Calculated properties

Task: estimate the DFT-PBEsol result for AlAs6GaIn4 (Cm).
Answer: ΔE_mix vs. Imm2 In2GaAs3 and Imm2 In2AlAs3 0.663 meV/atom